CeI₂F [#194]; r2SCAN+rVV10; density 5.62 g/cm3
Sn₂TaS₂ [#194]; r2SCAN+rVV10; shortest Ta–S distance 2.46 Å; Sn–Sn nearest-neighbor distance 3.30 Å
Ce2OCl3 [C2/m]; r2SCAN+U; hole effective mass along b 9.1 m_0
TiNiAl [#189]; r2SCAN; intensity reflection coefficient at 450 nm 54 %; intensity reflection coefficient at 550 nm 58 %; intensity reflection coefficient at 633 nm 59 %; intensity reflection coefficient at 650 nm 59 %
KGa₂PaBr₈ [#10]; r2SCAN+rVV10; effective density of states in the valence band at 300 K 8.1e+19 cm⁻³; E(VB) − E(VB−1) 0.39 eV
Sc₃Ge₂S [#71]; r2SCAN; Sc 3d orbital occupancy per atom 1.8; EF-referenced center of mass of the occupied Sc 3d partial DOS -2.01 eV; Ge 4s orbital occupancy per atom 1.5; EF-referenced center of mass of the occupied Ge 4s partial DOS -8.01 eV; Ge 4p orbital occupancy per atom 3.2; EF-referenced center of mass of the occupied Ge 4p partial DOS -1.59 eV
Eu2Au6Al3 [R-3c]; r2SCAN; d ln M/d ln V 0.01; bulk modulus B 98.0 GPa
Th₃Bi₄ [#220]; r2SCAN+rVV10; elastic constant C11 140 GPa; elastic constant C12 45.3 GPa; elastic constant C44 37.6 GPa
ZrTiTa₂ [#216]; r2SCAN; imaginary part of the interband dielectric function at 3 eV 15; imaginary part of the interband dielectric function at 5 eV 12
C2H2BNF4 [P21]; r2SCAN+rVV10; E(VB) − E(VB−1) 0.05 eV
Nb₃Ir [#223]; r2SCAN; Fermi-level density of states g(EF) in the presence of SOC 0.55 per eV per atom; cohesive energy including spin-orbit coupling 6.86 eV atom⁻¹
tungsten sulfide selenide [#164]; r2SCAN+rVV10; G-modulus 40.9 GPa; Young modulus 98.8 GPa; transverse contraction ratio 0.21; density 8.44 g/cm3; bulk modulus B 40.5 GPa; universal anisotropy index A^U 5.3
IrSi₂ [#225]; r2SCAN; unscreened Drude plasma frequency ħω_p 6.67 eV; energy of the lowest plasmon mode 22.30 eV; LSPR quality factor −ε′/ε″ (λ = 633 nm) 1.5; solar absorptance at zero transmittance 31 %; visible transmittance T_vis at a film thickness of 10 nm 56 %; average interband ε₂ between 800 and 2500 nm 31
C12H17KO [P21]; r2SCAN+rVV10; cell volume per atom 9.3 Å³/atom
Cm₃Re₂O₁₀ [#12]; r2SCAN; formation energy -2.69 eV atom⁻¹
K6O(SO4)2 [Fm-3m]; r2SCAN; shortest S–O distance 1.49 Å; shortest K–O distance 2.56 Å
Mg₅Sn₂Ge₂ [#64]; r2SCAN; spectral extent of optical hyperbolicity 0.38 eV; average interband ε₂ between 800 and 2500 nm 31
BaAu2Zn2 [P4/nmm]; r2SCAN; g(EF) 0.39 per eV per atom
Tl2AgBiF6 [C2/m]; r2SCAN; average atomic basin volume of thallium from Bader analysis 29.5 Å^3; average atomic basin volume of silver from Bader analysis 19.3 Å^3; average atomic basin volume of bismuth from Bader analysis 17.1 Å^3; average atomic basin volume of fluorine from Bader analysis 15.5 Å^3
Ag2MnTeO6 [R3]; r2SCAN+U; spontaneous magnetization 0.27 T
AgAl₂O₂(PO₄) [#15]; r2SCAN; shortest P–O distance 1.52 Å; shortest Al–O distance 1.77 Å; shortest Ag–O distance 2.42 Å
CaCrNpO6 [P-31c]; r2SCAN+U; Cr 3d orbital occupancy per atom 4.1; DOS-weighted average of E − E_VBM over occupied Cr 3d states -2.44 eV; Np 6d orbital occupancy per atom 1.7; DOS-weighted average of E − E_VBM over occupied Np 6d states -4.67 eV; Np 5f orbital occupancy per atom 3.5; DOS-weighted average of E − E_VBM over occupied Np 5f states -3.02 eV
LiPbLaCl₆ [#163]; r2SCAN+rVV10; average atomic basin volume of lithium from Bader analysis 3.7 Å^3; average atomic basin volume of lead from Bader analysis 24.3 Å^3; average atomic basin volume of lanthanum from Bader analysis 20.9 Å^3; average atomic basin volume of chlorine from Bader analysis 33.4 Å^3
MnCoRuSb [F-43m]; r2SCAN; shortest Co–Sb distance 2.65 Å; shortest Mn–Co distance 2.65 Å; shortest Mn–Ru distance 2.65 Å
Y₄GaCSb [#63]; r2SCAN; Fermi-level density of states g(EF) in the presence of SOC 0.12 per eV per atom
FrYbMnSe₃ [#63]; r2SCAN+rVV10; Yb 5d orbital occupancy per atom 2.0; Yb 4f orbital occupancy per atom 13.4; EF-referenced center of mass of the occupied Yb 4f partial DOS -1.26 eV; Mn 3d orbital occupancy per atom 5.3; EF-referenced center of mass of the occupied Mn 3d partial DOS -2.90 eV; Se 4p orbital occupancy per atom 4.8
Ag2MnGeTe4 [Pmn21]; r2SCAN+rVV10; E(VB) − E(VB−1) in the spin channel of the valence-band maximum 0.13 eV
C14H10N2O6V [P-1]; r2SCAN+rVV10; Vzz at the V nucleus -1.42 ×10²¹ V/m²; V-site field-gradient asymmetry parameter 0.40; abs(CQ) for V 1.79 MHz; frequency of the uppermost V NQR line 0.377 MHz
MgTi₃N₄ [#65]; r2SCAN; 3d-projected local density of states at the Fermi level per eV per titanium atom 0.68; 2p-projected local density of states at the Fermi level per eV per nitrogen atom 0.093
KRhHCl6 [P1]; r2SCAN+rVV10; formation energy -1.04 eV atom⁻¹
Ca₄SbTe₂I [#139]; r2SCAN+rVV10; electron effective mass m* 0.36 m_0
Cs₄ICl₃ [#65]; r2SCAN+rVV10; c-axis hole mass mh,c 1.3 m_0; hole effective mass along the a axis 14 m_0